{"formula": "AlPt2SbO8", "sg": "Imm2, #44", "xc": "DFT (r2SCAN)", "volume [Å³ per atom]": 11}
{"formula": "Ba2LaGaO5", "sg": "Ama2", "xc": "DD-r²SCANH with spin-orbit coupling", "excess of the least direct gap over the band gap by DD-r2SCANH [eV]": 0.11}
{"formula": "ZrSb3", "sg": "Im-3m", "xc": "r²SCAN+rVV10, for the best-conducting or the mean polarisation", "energy of the lowest plasmon for the best-conducting or the mean polarisation [eV]": 15.77}
{"formula": "magnesium germanide (MgGe)", "sg": "P4/mmm, #123", "xc": "DFT (r2SCAN)", "share of sunlight that a flat surface absorbs [%]": 17, "plasmonic quality −ε1/ε2 at 633 nm": 8.12, "reflectance at 633 nm [%]": 69, "transmittance of daylight through a film 10 nm thick [%]": 57, "contrast of the reflectance between polarisations at 633 nm [points]": 84, "ratio of the second-greatest to the greatest of the three principal plasma energies": 1}
{"formula": "InTeCl", "sg": "Pnnm, #58", "xc": "r²SCAN, of the electrons alone", "birefringence": 0.459, "refractive index": 2.406}
{"formula": "Lu-Zr-Zn compound LuZrZn2", "sg": "Fm-3m, #225", "xc": "DFT (r2SCAN)", "formation energy [eV per atom]": -0.3}
{"formula": "Ba2As", "sg": "R-3m", "xc": "DFT (r2SCAN)", "phonon-limited resistivity at 300 K [μΩ cm]": 22}
{"formula": "Ba2Mg2GeN4", "sg": "Ibam", "xc": "DFT (r2SCAN)", "formation energy [eV per atom]": -0.8}